Within GGA-PBEsol, strontium yttrium fluoride (SrY2F8) [C2/m, monoclinic] is found to have a min. optical phonon freq. at Γ (imag. as negative) of -31.45 cm⁻¹, a ⟨ε_∞⟩ of 2.569 and a directionally averaged long-wavelength refractive index of 1.603.

Within GGA-PBEsol, intermetallic NbNiSn [F-43m, cubic] (under 3 GPa pressure) is found to have a min. optical phonon freq. at Γ (imag. as negative) of 202.0 cm⁻¹.

strontium lead nitride (SrPbN2) [I-42d, tetragonal] was studied in r²SCAN, where its min. optical phonon freq. at Γ (imag. as negative) equals 99.28 cm⁻¹.

Within HSE, tungsten molybdenum tantalum carbide (WMoTaC3) [P-6, hexagonal] is found to have a min. optical phonon freq. at Γ (imag. as negative) of 156.3 cm⁻¹.